Simulation summary

optB88-vdW predicts that the ruthenium tungsten nitride RuW2N3 [No. 155] (remark: doubtful: it includes the strain energy of another functional's geometry) has a formation energy per atom of -0.06 eV per atom.
r2SCAN meta-GGA gives Al2B2CaO7 [No. 155] a formation energy per atom of -3.06 eV per atom.
HSE06 hybrid DFT gives the thallium zinc indium chloride TlZnInCl6 [No. 149] a formation energy per atom of -1.23 eV per atom.
DFT (PBEsol) predicts that Ni5AuAg2 intermetallic [No. 42] has a formation energy per atom of 0.22 eV per atom.